DFT results

Formula & Case & Theory & Remark & Oxygen-17 quadrupolar coupling C_Q [MHz] & Asymmetry parameter of the nuclear quadrupole interaction \\
\hline
a-InGaZnO4 at a low density of 5.53 g/cm³ & O atom (bonded to 2 Ga and 1 Zn; 3.71 Å from the defect) at interstitial H (charge +1; as a hydroxyl; nearest metals In at 2.5 Å, Zn at 2.6 Å, In at 2.6 Å, Zn at 2.7 Å and Ga at 2.9 Å) & r²SCAN & such values missed their lab check; a learned potential made the glass; includes a lasting rearrangement of the glass & 4.84 & 0.32 \\